DFT results

When a random alloy of GaP0.969N0.031 (F-43m) is calculated with r2SCAN meta-GGA, the mean atomic volume is 19.9 Å3/atom.
We ran HSE06 hybrid DFT on the (110) surface of ZnB4O7 (Cmcm) (ending in BO over 3 O, from the bulk band edges) and found that its ionization potential is 8.32 eV.
We ran PBE0 on the V_{Si} defect in alpha-quartz SiO2 (P3221, #154) (remark: v_Si(-3) may not be converged; v_Si(-4) may not be converged) and found that its transition level (-3/-4) above Ev is 5.83 eV.
When the O_{i} defect in orthorhombic SnCaO3 is calculated with r2SCAN with HSE06 band edges, the number of unpaired spins in charge state +2 is 0.00, the number of unpaired spins in charge state +1 is 1, the number of unpaired spins in charge state 0 is 0.00 and the number of unpaired spins in charge state -2 is 0.00.